Simulation summary

DFT (r2SCAN) gives the (0001) surface of α-quartz BeF2 in P3121 (10.4 Å film) an electron affinity of 2.19 eV.
RPBE gives the (11-20) surface of CuTaO3 in R-3c (7.8 Å film) an electron affinity of 4.00 eV.
DFT (r2SCAN) gives a sheet of In3GaS4 (remark: doubtful) an electron affinity of 4.27 eV.
optB88-vdW gives a nanosheet of WSSe in Cm, No. 8 (number of layers: 2) (remark: doubtful) an electron affinity of 3.98 eV.
HSE06@PBE predicts that the (110) facet of Rb2ClI in P4/mmm, No. 123 (t_film = 14.6 Å) has an electron affinity of 1.42 eV.
PBE0@PBE gives a sheet of Sn2SSe3 in P21/m (1 layer) (remark: doubtful) an electron affinity of 4.81 eV.
DFT-PBE gives the (11-20) facet of VAlC2 in R3m, No. 160 (t_film = 9.8 Å) an electron affinity of 3.85 eV.
PBEsol+D3(BJ) gives a nanosheet of P-gold monobromide (number of layers: 2) an electron affinity of 3.61 eV.
DFT (r2SCAN) gives a nanosheet of beta-gallium(II) sulfide in P6_3/mmc, No. 194 (number of layers: 4) an electron affinity of 3.86 eV.
rSCAN predicts that a nanosheet of Sb2S3 (antimony sulfide) has an electron affinity of 4.30 eV.
HSE06@PBE predicts that the (100) surface of anatase-type ZrO2 in I41/amd (6.0 Å film) has an electron affinity of 2.20 eV. When ZrO2 (phase not stated) is measured, the electron affinity is 2.07 eV.
DFT-PBE predicts that the (010) surface of Si2N2O in Cmc21 (8.3 Å film) has an electron affinity of 3.33 eV.